Simulation summary

At the GGA-PBEsol level, the TiMo6Mn(13-41) surface (#166) shows a surface energy of 3.30 J/m2.
According to r²SCAN, Fe6Sn2C (P-3m1) has a formation energy of 0.15 eV/atom.
According to r²SCAN, Ca2GaSnN3 (#36) has a formation energy of -0.69 eV/atom.
According to PBE0, cristobalite-like boron phosphate has a formation energy of -2.42 eV/atom.
At the r2SCAN+rVV10 level, the marcasite cobalt disulfide(101) surface shows a surface energy of 0.70 J/m2.
According to r2SCAN+U, LiCuMg5NiO8 (#71) has a largest atomic moment of 1.70 μB, a magnetisation of 0.00 T and a lead of parallel spins over the best other order of -14 meV per magnetic atom.
At the r²SCAN level, LiSr3OsO6 (#167) shows a shear modulus of 57 GPa and a Young's modulus of 145 GPa.
At the anisotropic Eliashberg theory in r2SCAN level, Hf2TiNbGa2 (#115) shows a superconducting temperature by anisotropic Eliashberg theory in r2SCAN of 1.7 K.
At the r2SCAN+U level, Fe4In2O9 (#167) shows a formation energy of -1.74 eV/atom.
According to r2SCAN+U, inverse spinel nickel aluminate (#74) has a shear modulus of 82 GPa and a Young's modulus of 218 GPa.
According to r²SCAN, beta-ditantalum nitride has a volume of 13.3 Å³/atom.
At the r²SCAN level, the (10-1) surface of Bi2FeO5 (P1) (remark: perhaps lowered by a distortion) shows a surface energy of 0.40 J/m2.
At the r²SCAN level, the WNiB(101) surface (#62) (ISPIN = 1) shows a surface energy of 3.44 J/m2.
According to r²SCAN, Cu3AlO6 (#146) has a formation energy of -1.22 eV/atom.
According to r2SCAN+rVV10, Rh5As2 (#148) has a formation energy of -0.32 eV/atom.
At the HSE level, SeO2 (P42/mbc) shows a calculated band gap of 5.07 eV.
According to r2SCAN+rVV10, Zn3HfS5 (#187) has a calculated least direct gap of 1.06 eV.
At the HSE level, Nd2AlMoO6 (#14) (remark: 4f levels left out) shows a calculated band gap of 3.16 eV.
According to r²SCAN, BaLaSn2N3 (P1) has a volume of 25.2 Å³/atom.
According to r2SCAN+U, Fe11O16 (P-4m2) has a net magnetic moment of 0.89 μB/atom.
At the r²SCAN level, the CrTi2N4(310) surface (#227) shows a surface energy of 1.25 J/m2.
At the r²SCAN level, the C11b niobium disilicide(103) surface shows a work function of 4.39 eV. In the lab, NbSi2 (P6222) shows a work function of 4.19 eV (298 K).
According to HSE, silver trifluoride (#178) has a calculated least direct gap of 2.28 eV.
At the r2SCAN+rVV10 level, tin(II) telluride (#166) shows a net magnetic moment of 0.00 μB/atom.
At the r2SCANh level, Ti2RuO6 (#31) shows a largest atomic moment of 1.07 μB and a magnetisation of 0.00 T.
At the r2SCAN+rVV10 level, AuGeSe3 (#14) shows a density of 6.78 g/cm³, an energy above competing phases of 82 meV/atom and a cohesive energy of 3.33 eV/atom.
According to r2SCAN, harmonic, Rb2GeF6 (Fdd2) has a lowest optical phonon at Γ (negative if imaginary) by r2SCAN of -43 cm⁻¹, a highest phonon at Γ without the LO shift by r2SCAN of 696 cm⁻¹, a lowest phonon among the waves that double the cell (negative if imaginary) by r2SCAN of -30 cm⁻¹, a most imaginary phonon (negative, or 0 if there is none) by r2SCAN of -43 cm⁻¹ and a top of the phonon spectrum by r2SCAN of 720 cm⁻¹.
According to r²SCAN, ZrWB4 (#191) has a formation energy of -0.56 eV/atom.
According to r2SCAN+U, Ba2ZnCoO4 (#51) has a density of 6.21 g/cm³.
According to r²SCAN, MnTiN (#129) has a bulk modulus of 149 GPa.
At the r²SCAN level, Ti3MoC4 (#166) shows a volume of 10.2 Å³/atom.
According to r2SCAN+U, CuMgO2 (#141) has a density of 5.15 g/cm³ and an energy above competing phases of 31 meV/atom.